- rutile GeO2: PBE lowest optical phonon at the zone centre (negative if imaginary) 151.1 cm⁻¹